Computed values

Formula	Symmetry	Case	Functional	Remark	Result
Ag6Cu3AlIn2	C2/m, monoclinic	-	MACE-MPA-0 (machine-learned potential)	-	arithmetic mean of the Voigt and Reuss shear moduli 21.50 GPa; E_VRH 59.43 GPa; highest zone-center phonon frequency of the computed cell 225.2 1/cm; mixing energy relative to Ag2CuAl and Ag2CuIn in the P4/mmm structure 4.846 meV atom⁻¹; ν_H 0.382; isotropic aggregate V_P 3.547 km/s
Sr4PbS5(110) surface	I4/m, tetragonal	13.3 Å film	OFR2	-	ionisation energy 3.92 eV
ordered HfS1.5Se0.5	Pm, monoclinic	freestanding sheet, 2 layers	optB88-vdW	doubtful	electron band mass 0.43 m0
NbNiSi(001) surface	Pnma, orthorhombic	3.5 Å film	PBEsol	-	WF 4.19 eV
MnNi3Zn2	P-3m1, trigonal	-	r2SCAN	-	density of states N(E) averaged over approximately E_F ± 0.4 eV 0.376 states/eV per atom; degree of spin polarisation around E_F -11.35 %; arithmetic mean of the Voigt and Reuss shear moduli 74.43 GPa; E_VRH 193.8 GPa; elastic stiffness constant C11 300.7 GPa; elastic stiffness constant C12 110.8 GPa
Pt2PdAl	Fmmm, orthorhombic	-	r2SCAN	-	length of lattice vector a 7.653 angstrom; b-axis lattice constant 7.705 angstrom; unit-cell parameter c 7.957 angstrom
MgPb2S3	P-3m1, trigonal	phosphorus substitutional on sulfur (next to 3 Mg and 3 Pb), 1 in 12	PBEsol	-	calculated energy separation between the highest filled and lowest empty states 0.000 eV
Mg2LaY2(001) surface	Cmcm, orthorhombic	11.0 Å film	vdW-DF-C09	-	calculated band-gap energy 0.00 eV
Cr5NiS8(100) surface	P-1, triclinic	10.1 Å film	PBEsol	not the ground state	specific surface energy 0.34 J/m^2
Sr3LaPd4As4	C2/m, monoclinic	-	r2SCAN	-	K_0 78 GPa
CaNi2AlGa	F222, orthorhombic	-	MACE-MPA-0 (machine-learned potential)	-	mixing energy relative to CaNi2Ga2 and CaNi2Al2 in the I4/mmm structure 3.818 meV atom⁻¹
YRu4Sn6	I-42m	(001) surface, 14.7 Å film	r2SCAN+SOC	-	density of states N(E) averaged over approximately E_F ± 0.2 eV 0.447 states/eV per atom